the (0 1 0) Ag2TlAsS4 surface (I222, No. 23) (16.9 Å film) was studied in HSE06 hybrid DFT (remark: doubtful), where its surface energy equals 0.13 J/m2. A (0 0 1)-oriented surface of La-Ni-Au compound LaNiAu2 (Cmcm, No. 63) (7.5 Å film) was studied in GGA-PBEsol, where its surface energy equals 1.38 J/m2. Within r2SCAN meta-GGA, the (10-11) ilmenite-type zinc metagermanate surface (8.2 Å film) is found to have a surface energy of 1.53 J/m2. Within PET-OMat-S (machine-learned potential), a (1 1 0)-oriented surface of La-Ir-Al compound LaIr2Al3 (Cmcm, No. 63) (12.3 Å film) is found to have a surface energy of 1.33 J/m2.